Simulation summary

BeMgO2(11-20) surface in P3m1, film thickness 6.1 Å / LDA / CBM depth below vacuum 2.45 eV
Ga6P3Sb2As(100) surface in C2, film thickness 18.4 Å / PBE / CBM depth below vacuum 4.15 eV
HfSeS in P3m1, 2D sheet, 3-layer slab / LDA / CBM depth below vacuum 5.46 eV
ordered Cd0.5Hg0.5S(100) surface in Pmn21, film thickness 12.7 Å / HSE06@PBE / CBM depth below vacuum 4.42 eV
ordered Ga0.2Al0.8P(100) surface in Imm2, film thickness 3.9 Å / r²SCAN / CBM depth below vacuum 3.63 eV
Ga2NAs(100) surface in Pmn21, film thickness 5.4 Å / r²SCAN / CBM depth below vacuum 4.16 eV
SrCd2PSb(11-20) surface in P3m1, film thickness 6.8 Å / vdW-DF-cx / CBM depth below vacuum 3.47 eV
SnGeSb4Te8 in Cm, 2D sheet, 1 ML / r²SCAN (remark: doubtful) / CBM depth below vacuum 4.66 eV
ordered Si0.5Ge0.5(001) surface in C2/c, hydrogen-terminated film, 13.9 Å thick / PBE / CBM depth below vacuum 3.74 eV
Hf2ZrSe6 in C2/m, sheet, 1 layer / PBE+D3(BJ) / CBM depth below vacuum 5.03 eV
K2Se3 in Cmc21, (110) surface, 6.0 Å film / PBE / CBM depth below vacuum 2.75 eV
HgSe, (110) film, about 9 Å thick, with S for the outermost Se / PBEsol / CBM depth below vacuum 4.97 eV
ordered NbAs0.5P0.5(010) surface in Imm2, film thickness 3.4 Å / PBE / CBM depth below vacuum 4.78 eV
ZrTi3O8 in Cmmm, (100) surface, 9.7 Å film / r²SCAN / CBM depth below vacuum 5.73 eV
ordered ZnS0.5Se0.5(10-10) surface in P63mc, film thickness 10.3 Å / HSE06@PBE / CBM depth below vacuum 3.71 eV
ordered W0.5Mo0.5S2 in C2/m, 2D sheet, 1 ML / PBE / CBM depth below vacuum 4.08 eV
HfO2 (hafnium dioxide) in P42/nmc, (100) surface, film thickness 9.0 Å / LDA / CBM depth below vacuum 2.50 eV [lab value: HfO2 (phase not stated): electron affinity 2.7 eV]
InSbTeSe2, sheet / vdW-DF-cx (remark: doubtful) / CBM depth below vacuum 5.06 eV
tetradymite-type Sb2SeTe2 in R-3m, sheet, 3 layers / RPBE+D3(BJ) / CBM depth below vacuum 4.30 eV
In2GaAl2P5(010) surface in Cm, film thickness 6.0 Å / HSE06@PBE / CBM depth below vacuum 4.59 eV
InTe in P-6m2, sheet, 2 layers / PBE+D3(BJ) / CBM depth below vacuum 4.06 eV
HfSn3Se8 in P-3m1, 2D sheet, 3-layer slab / PBEsol / CBM depth below vacuum 5.75 eV
CrOCl (chromium(III) oxide chloride) in Pmmn, 2D sheet, 3-layer slab / HSEsol / CBM depth below vacuum 4.34 eV
trigonal trimagnesium dibismuthide(11-20) surface, film thickness 9.3 Å / PBE / CBM depth below vacuum 3.79 eV
BaTaSbO6 in P312, (11-20) surface, 5.4 Å film / PBEsol / CBM depth below vacuum 3.82 eV
MgCdSe2 in R3m, (11-20) surface, 8.6 Å film / PBEsol / CBM depth below vacuum 4.06 eV
WMoS2Se2, sheet, under +2.25% of biaxial strain in its plane / r²SCAN / CBM depth below vacuum 4.21 eV
SnBeS2 in Cm, sheet, 1 layer / HSE06@PBE (remark: doubtful) / CBM depth below vacuum 4.04 eV
PbSb2O6 in P-31m, (11-20) surface, 5.4 Å film / PBE / CBM depth below vacuum 4.37 eV
Ge2N2O(010) surface in Cmc21, film thickness 8.8 Å / PBE / CBM depth below vacuum 5.02 eV
HfSiO4 in Cmmm, (010) surface, 9.8 Å film / PBEsol / CBM depth below vacuum 5.86 eV
CaHCl in P63/mmc, (11-20) surface, 5.8 Å film / HSE06@PBE / CBM depth below vacuum 1.10 eV